Crystal	Space group	Case	observed	Theory	Remark	Result
In2Al2PSb2As	Pmm2, orthorhombic	-	-	PBEsol	-	longitudinal wave velocity of the polycrystalline aggregate 4.480 km/s; shear sound speed (polycrystalline) 2.451 km/s; θ_D from the mean sound velocity 268.8 K
Sr2MnO2Cl2	I4/mmm	-	-	SevenNet-l3i5 (machine-learned potential)	-	compression modulus 60 GPa
CsInO2	R-3m, rhombohedral	-	-	CAM-B3LYP	-	computed bandgap energy 6.62 eV
Ba4SiGeO8	Pmn21, orthorhombic	at 4 GPa	-	LDA	-	computed bandgap energy 4.57 eV
Sn3Si2Ge	Imm2, orthorhombic	-	-	r2SCAN	-	m_e* 0.13 m₀
GaNbO4	I-4m2	-	-	LAK	-	hole conductivity effective mass (directional harmonic mean) 1.433 m₀
InFeVBr6	P312	-	-	r2SCAN	not the ground state; doubtful: the run may have ended in a false, metastable or unconverged electronic or spin state; without LO-TO splitting	highest optical phonon frequency at Γ 243 cm^-1
Ga4Al2As5P	Cm, monoclinic	-	-	optPBE-vdW	-	hole conductivity effective mass (directional harmonic mean) 0.144 m₀; mixing energy relative to Ga2AlP3 and Ga2AlAs3 in the Cmc21 structure 8.721 meV atom⁻¹
Cd2Mg2SSe3	P3m1, trigonal	-	-	LDA	-	elastic stiffness coefficient c13 41.47 GPa; elastic stiffness coefficient c33 84.80 GPa; elastic stiffness coefficient c44 14.11 GPa; Poisson's ratio (Voigt–Reuss–Hill average) 0.370; longitudinal wave velocity of the polycrystalline aggregate 4.180 km/s; shear sound speed (polycrystalline) 1.898 km/s
NbRhPb	F-43m, cubic	on the lattice of NbRhSn	-	HSE06	-	computed bandgap energy 1.51 eV
Mg2NiN2	C2/m	-	-	PET-MAD-S 1.6 (machine-learned potential)	-	lowest zone-center optical phonon frequency (negative if imaginary) 136.2 cm^-1
HfAlB4	P6/mmm, hexagonal	1 + 1 superlattice	-	r2SCAN	-	mean density of states in a window of roughly ±0.4 eV centred on E_F 0.179 states/eV per atom; orientationally averaged unscreened plasma frequency 5.700 eV; ab-plane unscreened plasma frequency 5.630 eV; intraband plasma frequency ω_p (E ∥ c) 5.838 eV; product of resistivity and electron mean free path, averaged over directions 12.38 10⁻¹⁶ Ω m²; resistivity–mean free path product in the basal plane 12.13 10⁻¹⁶ Ω m²
MgYZr2C	P4/mmm, tetragonal	-	-	r2SCAN	-	basal-plane ρ_e-ph at 300 K 50.58 μΩ-cm; phonon-limited electrical resistivity ρ_c at 300 K 38.89 μΩ-cm; electron-phonon coupling parameter 0.384; electronic MFP λ_e (T = 300 K) 4.615 nm
IST (In3SbTe2)	Immm, orthorhombic	at 0.5 GPa	-	WC	-	mean density of states in a window of roughly ±0.2 eV centred on E_F 0.297 states/eV per atom
palladium ditelluride (PdTe2)	P-3m1, trigonal	-	-	PBEsol	-	mean density of states in a window of roughly ±0.4 eV centred on E_F 0.460 states/eV per atom
SrTiSb	I4/mmm, tetragonal	-	-	HSE06	-	computed bandgap energy 0.00 eV
rock-salt SrSe	Fm-3m	-	band gap = 3.81 eV (NaCl structure, 2 K, indirect, X-Gamma)	PBE0@PBE	-	computed bandgap energy 3.76 eV
InAl2P2Bi	P3m1	-	-	r2SCAN	-	calculated density 4.600 g/cm^3; mean nearest-neighbor separation 2.460 Å; unit-cell edge length a 3.748 Å; unit-cell edge length c 13.05 Å; ⟨d⟩ from the Bi site to its 4 NNs 3.514 Å
Ba2AgCu	R3m, rhombohedral	-	-	PBEsol	without LO-TO splitting	highest optical phonon frequency at Γ 152 cm^-1
RuAlCl6	R-3m, rhombohedral	+2% uniaxial strain along [0001], other dimensions held	-	rVV10	not the ground state; doubtful: the run may have ended in a false, metastable or unconverged electronic or spin state	highest Gamma-point phonon wavenumber of the calculated cell 482.9 cm^-1
Mg2CdZnTe4	Cm, monoclinic	+1.5% uniaxial strain along [010]	-	HSE06	-	computed lowest direct bandgap 2.283 eV
Tl2Te5	I4/m, tetragonal	-	-	PBEsol	-	shear modulus (VRH average) 7.49 GPa; E_VRH 19.89 GPa; elastic stiffness coefficient c11 39.00 GPa; elastic stiffness coefficient c12 6.53 GPa; elastic stiffness coefficient c13 9.63 GPa; elastic stiffness coefficient c33 44.19 GPa
Sr3Al2Se6	I4/mmm, tetragonal	-	-	LAK	doubtful: it includes the strain energy of another functional's geometry	formation enthalpy -1.50 eV per atom
BaZn2GaSn	Fmm2, orthorhombic	-	-	PBEsol	-	mean density of states in a window of roughly ±0.4 eV centred on E_F 0.336 states/eV per atom; highest Gamma-point phonon wavenumber of the calculated cell 188.4 cm^-1